Simulation summary

Si2N2O (Cmc21), Al on Si's site next to F on O's site, charge -1, spin 1/2, about C1 symmetry, nucleus: Si with 3 N at 1.75 to 1.78 Å and 1 F at 1.93 Å, with the most spin by HSE06 (remark: this charge is never the stable one) -> spin density integrated over the atom's Voronoi cell 0.439 electrons, local s-channel spin population (PAW-sphere projection) 0.073 electrons, PAW-sphere p spin population of the atom 0.113 electrons, Nd↑ − Nd↓ in the atom's PAW sphere 0.018 electrons
diamond (carbon), nearest-neighbor N_C–O_C pair, charge 0, spin 1/2, about Cs symmetry, nucleus: C with 4 C at 1.47 to 1.55 Å, 1.47 Å from the atom with the most spin, mean of 2 alike by r2SCAN on HSE06 geometries -> spin density integrated over the atom's Voronoi cell -0.008 electrons
monoclinic hafnium dioxide, nearest-neighbor Nb_Hf–Fᵢ pair, charge +1, spin 1/2, about C1 symmetry, nucleus: Hf with 7 O at 2.04 to 2.24 Å, 4.23 Å from the atom with the most spin by PBEsol on HSE06 geometries -> spin density integrated over the atom's Voronoi cell 0.006 electrons
zircon (ZrSiO₄), nearest-neighbor Hᵢ–Hᵢ pair, charge +1, spin 1/2, about C1 symmetry, nucleus: Zr with 8 O at 2.16 to 2.49 Å, with the most spin by r2SCAN on HSE06 geometries (remark: this charge is never the stable one) -> spin density integrated over the atom's Voronoi cell 0.662 electrons
HfZrO4 (Pc), La on Hf's site next to Mg on Hf's site, polar orthorhombic phase, Hf and Zr in alternate (001) planes, charge 0, spin 1/2, about C1 symmetry, nucleus: La with 8 O at 2.20 to 2.98 Å, part of the defect, 4.46 Å from the atom with the most spin by DD-PBE0 on HSE06 geometries (remark: a lower, rearranged state exists) -> spin density integrated over the atom's Voronoi cell 0.000 electrons
alpha-germanium, nearest-neighbor V_Ge–Fᵢ pair, at the measured lattice, charge 0, spin 1/2, about Cs symmetry, nucleus: F with 1 Ge at 1.81 Å, part of the defect, 2.8 Å from the atom with the most spin by r2SCAN on HSE06 geometries (remark: sensitive to the k-mesh) -> spin density integrated over the atom's Voronoi cell 0.041 electrons
zinc-blende gallium monophosphide, Au_Ga, charge +1, spin 3/2, about Td symmetry, nucleus: Ga with 4 P at 2.35 to 2.37 Å, 3.85 Å from the atom with the most spin, mean of 12 alike by r2SCAN on HSE06 geometries (remark: the ground state is unsure) -> spin density integrated over the atom's Voronoi cell 0.014 electrons
hexagonal lanthanum(III) oxide (P3̄m1, #164), nearest-neighbor Ge_La–Oᵢ pair, charge 0, spin 1/2, about C1 symmetry, nucleus: La with 8 O at 2.39 to 2.82 Å, 2.82 Å from the atom with the most spin, mean of 2 alike by PBEsol on HSE06 geometries (remark: this charge is never the stable one) -> spin density integrated over the atom's Voronoi cell -0.006 electrons
zircon-type hafnium(IV) silicate, nearest-neighbor Si_Hf–Hᵢ pair, charge +2, spin 1/2, about C1 symmetry, nucleus: Si with 5 O at 1.68 to 1.92 Å and 1 Si at 2.51 Å, part of the defect, 3.18 Å from the atom with the most spin by PBEsol on HSE06 geometries -> spin density integrated over the atom's Voronoi cell -0.001 electrons
β-carborundum, nearest-neighbor B_C–P_Si pair, 3C polytype, charge +1, spin 1/2, about Cs symmetry, nucleus: Si with 3 C at 1.87 to 1.90 Å and 1 B at 2.01 Å, 2.01 Å from the atom with the most spin, mean of 2 alike by DD-PBE0 on HSE06 geometries (remark: probably depends on the cell's size) -> spin density integrated over the atom's Voronoi cell 0.063 electrons
c-elemental silicon, nearest-neighbor Ga_Si–Crᵢ pair, charge 0, spin 5/2, about C3v symmetry, nucleus: Si with 3 Si at 2.34 to 2.39 Å, 1 Ga at 2.47 Å and 1 Cr at 2.74 Å, 2.74 Å from the atom with the most spin, mean of 3 alike by DD-PBE0 on HSE06 geometries -> spin density integrated over the atom's Voronoi cell 0.067 electrons
m-zirconium oxide, Ir_Zr, charge +1, spin 1, about C1 symmetry, nucleus: Zr with 7 O at 2.04 to 2.39 Å, 3.37 Å from the atom with the most spin by r2SCAN on HSE06 geometries (remark: the ground state is unsure) -> spin density integrated over the atom's Voronoi cell 0.004 electrons
β-Si3N4 (P63/m), B on Si's site next to Si on N's site, charge +1, spin 1/2, on the N site with 3 Si at a mean 1.73 Å, about C1 symmetry, nucleus: Si with 4 N at 1.72 to 1.75 Å, 4.04 Å from the atom with the most spin by PBEsol on HSE06 geometries -> spin density integrated over the atom's Voronoi cell 0.012 electrons
cubic Y2O3 (Ia-3), Al on Y's site, charge +1, spin 1/2, on the Y site with 6 O at a mean 2.28 Å, about C1 symmetry, nucleus: Y with 6 O at 2.23 to 2.39 Å, 2.23 Å from the atom with the most spin by HSE06 -> spin density integrated over the atom's Voronoi cell -0.014 electrons, local s-channel spin population (PAW-sphere projection) -0.002 electrons, PAW-sphere p spin population of the atom -0.008 electrons, Nd↑ − Nd↓ in the atom's PAW sphere -0.016 electrons
rutile tin(IV) oxide, Ca_Sn, charge +1, spin 3/2, about Cs symmetry, nucleus: Sn with 6 O at 1.99 to 2.15 Å, 2.15 Å from the atom with the most spin by HSE06 (remark: the ground state is unsure) -> spin density integrated over the atom's Voronoi cell -0.006 electrons, local s-channel spin population (PAW-sphere projection) -0.003 electrons, PAW-sphere p spin population of the atom -0.007 electrons, Nd↑ − Nd↓ in the atom's PAW sphere -0.003 electrons, atomic f spin population ρf (PAW sphere) 0.001 electrons
low quartz (silicon(IV) oxide), nearest-neighbor Zr_Si–Zr_Si pair, charge -1, spin 1/2, about C1 symmetry, nucleus: Si with 4 O at 1.58 to 1.63 Å, 5.15 Å from the atom with the most spin by DD-PBE0 on HSE06 geometries (remark: a lower, rearranged state exists) -> spin density integrated over the atom's Voronoi cell 0.004 electrons
alpha-aluminium oxide (R3̄c, #167), nearest-neighbor Si_Al–Y_Al pair, charge 0, spin 1/2, about C3 symmetry, nucleus: Si with 3 O at 1.71 Å, part of the defect and with the most spin by DD-PBE0 on HSE06 geometries (remark: this charge is never the stable one) -> spin density integrated over the atom's Voronoi cell 0.487 electrons